First-principles data

compound, space group, case, method, result
SnH4, C2/c, at 3 GPa, r2SCAN+D3(BJ)-ATM, mean atomic volume 11.4 Å3/atom
Li₃Fr₂Cl₅, C2/m, -, DFT (r2SCAN), CBM effective mass 0.41 m0
NbTa₂C₂, C2/c, -, WC, electronic density of states near the Fermi level (within about 0.2 eV) 0.373 states/eV per atom
molybdenum diphosphide (MoP₂), Cmc2₁, "-1.5% uniaxial strain along [100], other dimensions held", DFT (r2SCAN), lowest optical phonon frequency at Γ (imaginary shown as negative) 220.7 1/cm